First-principles data

formula	case	functional	remark	result
amorphous In-Ga-Zn-O (In:Ga:Zn = 1:1:4)	O atom (bonded to 1 Ga and 2 Zn; 2.07 Å from the defect) at interstitial H (charge +1; as a hydroxyl; nearest metals Zn at 2.3 Å, Zn at 2.5 Å, Zn at 2.5 Å, In at 2.6 Å and Ga at 2.7 Å)	HSE06 on r²SCAN geometries	such values missed their lab check; a learned potential made the glass	oxygen-17 quadrupolar coupling C_Q 5.18 MHz
amorphous In-Ga-Zn-O (In:Ga:Zn = 3:1:2)	O atom (bonded to 1 In, 1 Ga and 1 Zn at 1.84 to 2.32 Å), sample 4, generated by quenching, no defect introduced	HSE06 on r²SCAN geometries	such values missed their lab check; a learned potential made the glass	oxygen-17 quadrupolar coupling C_Q -3.59 MHz
amorphous In-Ga-Zn-O (In:Ga:Zn = 2:1:2)	O atom (bonded to 1 In and 3 Zn; 3.47 Å from the defect) at interstitial H (charge -1; as a hydroxyl; nearest metals Zn at 2.5 Å, In at 2.6 Å, Ga at 2.6 Å, Zn at 2.6 Å and Zn at 2.7 Å)	HSE06 on r²SCAN geometries	such values missed their lab check; a learned potential made the glass; it may ionize in a larger cell; metals trap two of the electrons, and in HSE06 such forms are almost never as stable as charge +1	oxygen-17 quadrupolar coupling C_Q -2.92 MHz
amorphous In-Ga-Zn-O (In:Ga:Zn = 1:3:6)	O atom (of a hydroxyl; neighbours Zn at 1.98 Å (which has 4 O), In at 2.13 Å (5 O); H at 0.970 Å; 0.97 Å from the defect) at an O vacancy holding two H (charge +2; as one H on metal and a hydroxyl; the missing O was bonded to 1 Ga and 3 Zn; nearest metals Ga at 1.8 Å, Zn at 2.1 Å, Zn at 2.3 Å, Zn at 2.8 Å and Zn at 3.3 Å)	r²SCAN	such values missed their lab check; a learned potential made the glass; the structure isn't a minimum in HSE06; the sign means little, as η is near 1	oxygen-17 quadrupolar coupling C_Q 7.38 MHz; asymmetry parameter η of the electric field gradient tensor 0.89
amorphous GaZnO_x (Ga/Zn = 2/1)	O atom (bonded to 2 Ga and 1 Zn at 1.83 to 2.16 Å), sample 1, generated by quenching, no defect introduced	r²SCAN with semicore states	such values missed their lab check; a learned potential made the glass	oxygen-17 quadrupolar coupling C_Q 3.75 MHz
amorphous InGaZnO4	O atom (bonded to 1 Ga and 2 Zn; 1.71 Å from the defect) at interstitial H (charge -1; as a hydroxyl; nearest metals Ga at 2.4 Å, Ga at 2.4 Å, Zn at 2.6 Å, Zn at 3.1 Å and Zn at 3.1 Å)	LAK on r²SCAN geometries	such values missed their lab check; a learned potential made the glass; metals trap two of the electrons, and in HSE06 such forms are almost never as stable as charge +1; includes a lasting rearrangement of the glass	oxygen-17 quadrupolar coupling C_Q 3.02 MHz
amorphous In-Ga-Zn-O (In:Ga:Zn = 3:2:1)	O atom (bonded to 1 In, 2 Ga and 1 Zn at 1.88 to 2.42 Å), sample 1, generated by quenching, no defect introduced	HSE06 on r²SCAN geometries	such values missed their lab check; a learned potential made the glass	oxygen-17 quadrupolar coupling C_Q 4.77 MHz
amorphous In-Ga-Zn oxide (In:Ga:Zn = 3:1:1)	O atom (bonded to 2 In and 1 Ga at 1.81 to 2.18 Å), defect-free, quenched sample 1	HSE06 on r²SCAN geometries	such values missed their lab check; a learned potential made the glass	oxygen-17 quadrupolar coupling C_Q 4.50 MHz
amorphous In2O3	O atom (bonded to 4 In at 2.08 to 2.32 Å), defect-free, quenched sample 4	LAK on r²SCAN geometries	such values missed their lab check; a learned potential made the glass	oxygen-17 quadrupolar coupling C_Q -2.03 MHz
amorphous In-Ga-Zn-O (In:Ga:Zn = 1:1:2)	O atom (bonded to 2 In, 1 Ga and 1 Zn; 3.82 Å from the defect) at an O vacancy holding two H (charge 0; as two H on metals; the missing O was bonded to 3 In and 1 Zn; nearest metals In at 2.1 Å, Zn at 2.3 Å, In at 2.5 Å, In at 2.6 Å and Zn at 3.4 Å)	HSE06 on r²SCAN geometries	such values missed their lab check; a learned potential made the glass; includes a lasting rearrangement of the glass	oxygen-17 quadrupolar coupling C_Q -3.28 MHz
amorphous In-Ga-Zn oxide (In:Ga:Zn = 2:1:1)	O atom (bonded to 3 In and 1 Zn at 2.10 to 2.27 Å), defect-free, quenched sample 2	r²SCAN	such values missed their lab check; a learned potential made the glass	oxygen-17 quadrupolar coupling C_Q -1.82 MHz; asymmetry parameter η of the electric field gradient tensor 0.17
amorphous GaZnO_x (Ga/Zn = 1/1)	O atom (bonded to 3 Ga; 2.86 Å from the defect) at interstitial H (charge +1; as a hydroxyl; nearest metals Ga at 2.2 Å, Zn at 2.4 Å, Zn at 2.5 Å, Zn at 2.6 Å and Ga at 2.7 Å)	LAK on r²SCAN geometries	such values missed their lab check; a learned potential made the glass	oxygen-17 quadrupolar coupling C_Q 4.50 MHz